DFT results

formula	symmetry	system	functional	remark	result
ordered In0.6Ga0.4P0.2As0.8	Imm2, orthorhombic	-	PET-OMat-S (machine-learned potential)	-	lowest Γ-point phonon frequency excluding acoustic modes (imaginary reported as negative) 45.40 cm-1
Lu2PdAg	P4/mmm, tetragonal	+1% uniaxial deformation along [110]	DFT-r2SCAN	-	lowest Γ-point phonon frequency excluding acoustic modes (imaginary reported as negative) 65.17 cm-1
Mg2Rh3In	Cmmm, orthorhombic	-2.25% uniaxial deformation along [100]	DFT-r2SCAN	-	lowest Γ-point phonon frequency excluding acoustic modes (imaginary reported as negative) 90.14 cm-1
ZnYSn2	P4/mmm, tetragonal	-	MACE-MPA-0 (machine-learned potential)	-	lowest Γ-point phonon frequency excluding acoustic modes (imaginary reported as negative) 71.14 cm-1
CsRbCdCa2O4	Cm	-	DFT-PBEsol	-	lowest Γ-point phonon frequency excluding acoustic modes (imaginary reported as negative) -58.72 cm-1; one-third of the trace of the high-frequency dielectric tensor 3.847; n_∞ (orientational average) 1.961
In4AlAs4Sb	R3m	-	PET-MAD-S 1.6+D3(BJ) (machine-learned potential)	-	lowest Γ-point phonon frequency excluding acoustic modes (imaginary reported as negative) 29.85 cm-1
TiCoSi	P4/nmm, tetragonal	under an applied pressure of 15 GPa	SevenNet-l3i5 (machine-learned potential)	-	lowest Γ-point phonon frequency excluding acoustic modes (imaginary reported as negative) 142.9 cm-1
double perovskite Ba2ScTaO6	Fm-3m, cubic	-	DFT-r2SCAN	-	lowest Γ-point phonon frequency excluding acoustic modes (imaginary reported as negative) 112.5 cm-1
iron monoboride	Cmcm, orthorhombic	[100], [001] shear strain component = +2.25%	DFT-HSE06	doubtful: the cell isn't fully relaxed	lowest Γ-point phonon frequency excluding acoustic modes (imaginary reported as negative) -398.6 cm-1
VTi3C2Si2	Pmm2, orthorhombic	-	DFT-PBEsol	-	lowest Γ-point phonon frequency excluding acoustic modes (imaginary reported as negative) 84.02 cm-1
RbMg4Sb3	P4/mmm, tetragonal	-	DFT-r2SCAN	-	lowest Γ-point phonon frequency excluding acoustic modes (imaginary reported as negative) 40.17 cm-1
ordered Ga0.25Al0.75Sb0.75As0.25	Pmm2, orthorhombic	(100)-plane biaxial strain: +1.5%	SevenNet-l3i5 (machine-learned potential)	-	lowest Γ-point phonon frequency excluding acoustic modes (imaginary reported as negative) 57.78 cm-1
CdInGaSe2Te2	C2, monoclinic	+1.2% uniaxial deformation along [001]	DFT-PBEsol	-	lowest Γ-point phonon frequency excluding acoustic modes (imaginary reported as negative) 48.16 cm-1
CaVNiAs2	I-4m2, tetragonal	lattice parameters set to SrVNiAs2 values	MACE-MPA-0 (machine-learned potential)	-	lowest Γ-point phonon frequency excluding acoustic modes (imaginary reported as negative) 70.30 cm-1
TaRu3In2	P4/mmm	-	DFT-PBEsol	-	lowest Γ-point phonon frequency excluding acoustic modes (imaginary reported as negative) 82.03 cm-1
MgZrRu4	F-43m	-	DFT-r2SCAN	-	lowest Γ-point phonon frequency excluding acoustic modes (imaginary reported as negative) 57.72 cm-1
ordered Mg0.8Zn0.2Se	R3m, rhombohedral	-	DFT-PBEsol	-	lowest Γ-point phonon frequency excluding acoustic modes (imaginary reported as negative) 30.85 cm-1; one-third of the trace of the high-frequency dielectric tensor 5.250; n_∞ (orientational average) 2.291; extraordinary minus ordinary refractive index -0.040
lithium hexafluorotitanate	P-31m, trigonal	[0001], [1-100] shear strain component = +3.38%	DFT-r2SCAN	-	lowest Γ-point phonon frequency excluding acoustic modes (imaginary reported as negative) 178.7 cm-1; one-third of the trace of the high-frequency dielectric tensor 2.461; n_∞ (orientational average) 1.569
Zr6ScGa2P3	C2/m, monoclinic	-	DFT-PBEsol	-	lowest Γ-point phonon frequency excluding acoustic modes (imaginary reported as negative) -74.76 cm-1
KTlPb2Cl6	R3, rhombohedral	(10-10)-plane biaxial strain: +3%	DFT-PBEsol	-	lowest Γ-point phonon frequency excluding acoustic modes (imaginary reported as negative) 38.20 cm-1; one-third of the trace of the high-frequency dielectric tensor 3.860; n_∞ (orientational average) 1.965
Ba2YO4	I4/mmm, tetragonal	-	DFT-PBEsol	-	lowest Γ-point phonon frequency excluding acoustic modes (imaginary reported as negative) 28.91 cm-1
hydrogen	P63/mmc, hexagonal	under an applied pressure of 2 GPa	HSE06+D3	doubtful: two programs disagree under rVV10	lowest Γ-point phonon frequency excluding acoustic modes (imaginary reported as negative) -206.2 cm-1
TaTi3C2N2	P4/mmm, tetragonal	-	DFT-PBEsol	-	lowest Γ-point phonon frequency excluding acoustic modes (imaginary reported as negative) 209.9 cm-1
B2 NiMn	Pm-3m	+4.5% uniaxial strain along [111]	MACE-MPA-0 (machine-learned potential)	-	lowest Γ-point phonon frequency excluding acoustic modes (imaginary reported as negative) 184.3 cm-1